First-principles data

We ran LAK on GaAlSbP [P3m1] (remark: doubtful: it includes the strain energy of another functional's geometry) and found that its ΔH_mix relative to GaAlP2 (P3m1) and GaAlSb2 (P3m1) is 141.1 meV/atom.